Calculated properties

| Compound | System | Method | Remark | Result |
|---|---|---|---|---|
| bare W(110) | reaction SiMe2Cl2 → SiC2H6* + Cl* + Cl* (in which further bonds part too; SiMe2Cl2 = dichlorodimethylsilane), 1.13 nm² cell | rev-vdW-DF2//r2SCAN+rVV10 | not checked against measurements; other bonds change too | reaction energy to the adsorbed products relative to the separated reactants (annealed surface) -3.18 eV |
| reaction Mo(PhEt)* + O* → Mo* + cyclo[C(CH2CH3)(O)CHCHCHCHCH]* on Mo(110) | PhEt: ethylbenzene | RPBE//rev-vdW-DF2 | this method puts whole depositions too far uphill | ΔE_rxn (species adsorbed separately) 1.74 eV |
| a-SiO₂ (4.1 OH/nm²) | reaction AlMe3 → AlC2H6* + CH3* (AlMe3 = trimethylaluminium), 1.45 nm² cell | r2SCAN+rVV10 | not checked against measurements; one patch of a glass that a learned potential made; the slab has a lower form | ΔE, separated reactants → adsorbed products -2.67 eV |
| the reaction CH3OH* → CH2OH* + H* on Ru(0001) precovered with 1.3 PhEt per nm² | 1.59 nm² cell, PhEt: ethylbenzene | RPBE//rev-vdW-DF2 | not checked against measurements | ΔE_rxn (species adsorbed separately) 0.14 eV |
| reaction Ir(cod)(Cp)* → Ir(cod)* + (Cp)* on Ir(211) | cod: 1,5-cyclooctadiene | optB88-vdW//rev-vdW-DF2 | this method puts whole depositions too far uphill | ΔE_rxn (species adsorbed separately) -3.51 eV |
| surface dissociation step AlH₂I* + * → AlH₂* + I* on Al/Co-terminated CoAl(110) | - | optB88-vdW//rev-vdW-DF2 | this method puts whole depositions too far uphill | ΔE_rxn (species adsorbed separately) -0.16 eV |
| (2×1)-reconstructed Si(100) carrying one F on every dimer atom | etch step (*Si)2(*SiF)Si• + Cl2(g) → (*Si)2(*SiF)SiCl + Cl(g) (the dangling bond taking Cl from Cl2), 1.18 nm² cell | RPBE//r2SCAN+rVV10 | not checked against measurements; other bonds change too; the path was followed in a higher electronic state; without the halogen atom's spin-orbit coupling | ΔE from separated reactants to adsorbed products, prior to desorption -2.58 eV |
| reaction Rh(acac)2* + O* → Rh(acac)* + CH3C(O)2CHC(CH3)O* on Rh(211) | acac: acetylacetonate | RPBE//rev-vdW-DF2 | this method puts whole depositions too far uphill | ΔE_rxn (species adsorbed separately) 1.02 eV |
| the reaction CH3C(CH)NC(CH3)NC(CH2)CH2* → CH3C(C)NC(CH3)NC(CH2)CH2* + H* on Cu(111) | - | r2SCAN+rVV10//rev-vdW-DF2 | not checked against measurements | ΔE_rxn (species adsorbed separately) 0.91 eV |
| P2* dissociation into 2 P* on the Al/Rh-terminated RhAl(110) surface | - | RPBE//rev-vdW-DF2 | not checked against measurements; an adsorbate's atoms are at most weakly bonded to each other | ΔE_rxn (species adsorbed separately) 0.33 eV |
| dissociation of adsorbed C₂H₂ into 2 adsorbed CH on the Al/Ir-terminated IrAl(110) surface | - | r2SCAN+rVV10//rev-vdW-DF2 | not checked against measurements | ΔE_rxn (species adsorbed separately) 1.20 eV |
| amorphous Si₃N₄ with 4.3 NH₂ and 4.3 NH per 100 Å² of surface | reaction [C5H7O2]* + Mo(PhEt)2 → [C5H7O2]Mo(PhEt)* + PhEt (Mo(PhEt)2 = bis(ethylbenzene)molybdenum) at a full inhibitor layer of acetylacetone (enol) (bound by Hacac + NH2* → C5H7O2* + NH3; 3.4 per nm²), 1.16 nm² cell | r2SCAN+rVV10 | not checked against measurements; its edge-sharing tetrahedra may be unusually reactive; one patch of a glass that a learned potential made; the slab has a lower form | reaction energy including product desorption, relative to the separated reactants 1.34 eV |